With hybrid DFT (HSE06), we obtain for SnSiO4 [Cmmm] (+3% shear strain between [001] and [010]) a theoretical band gap of 4.10 eV.
With MACE-MPA-0 (machine-learned potential), we obtain for Al4NbSc [F-43m] a lowest optical phonon at the zone centre (negative if imaginary) of 112.0 cm⁻¹.
With WC, we obtain for Zr2Te [P-3m1] a density of states within about 0.2 eV of the Fermi level of 0.458 states/eV per atom and a mean Fermi velocity of 2.103 10⁵ m/s.
Calculations on Al4B2As3Sb3 [P3m1] with DFT-PBEsol yield a formation energy of 0.19 eV/atom.
Calculations on AlB4N5 [I-4m2] with GW (G₀W₀@r2SCAN) yield a theoretical band gap of 5.00 eV.
With hybrid DFT (HSE06), we obtain for Zn2CoY3 [P4/mmm] a formation energy of -0.40 eV/atom.
Calculations on Zn4Mg2SeTe5 [P3m1] with DFT-PBEsol yield a bulk modulus of 46 GPa.
Calculations on NiPtMo2 [I4/mmm] with DFT-PBEsol (remark: without LO-TO splitting) yield a highest zone-center phonon frequency of 226 cm-1.